DFT results

- GeLi2MgTe4 (space group I-4), (001)-plane biaxial strain: +1%: HSE06 computed lowest direct band-gap energy E_dir 2.145 eV
- Ag3Cu2V (space group P4/mmm): LDA (remark: not the ground state; doubtful) volume 13.8 Å3/atom
- Cd2Hg3STe4 (space group Cm), -2.4% uniaxial strain along [010], other dimensions held: PBEsol0+SOC computed bandgap 0.72 eV
- BeCa2O3 (space group Imm2): MACE-MPA-0 (machine-learned potential) (remark: doubtful) incompressibility 122 GPa
- Al3AsGaP3 (space group Pm): HSE06 (remark: doubtful: it includes the strain energy of another functional's geometry) formation enthalpy -0.65 eV per atom
- BaILuO6 (space group P312), (0001)-plane biaxial strain: +3%: HSE06 length of lattice vector a 5.718 Å, cell length c 5.418 Å, calculated density 5.793 g cm⁻³, mean nearest-neighbour distance 2.027 Å, min. O–1NN distance 1.890 Å, distance from O to its farthest first-shell neighbor 1.890 Å
- InPd2Zn (space group Fm-3m): HSE06 DOS within ~0.2 eV of E_F 0.297 states/eV per atom, average band velocity magnitude at E_F 12.07 10⁵ m/s
- Co2MoNb (space group Cmmm): r2SCAN volume 13.2 Å3/atom
- ordered Hg0.75Zn0.25Te (space group R3m): vdW-DF3-opt2 computed bandgap 0.00 eV
- V2O5 (space group P-1), +2% uniaxial strain along [100]: HSE06+D3(BJ) lowest optical phonon frequency at Γ (imaginary shown as negative) 75.39 1/cm
- N4TaV2Zr (space group Pmm2): PBEsol room-temperature resistivity 34.5 micro-ohm cm
- Al5GaSn (space group P4/mmm), in the Mg5GaSn lattice: r2SCAN DOS within ~0.2 eV of E_F 0.436 states/eV per atom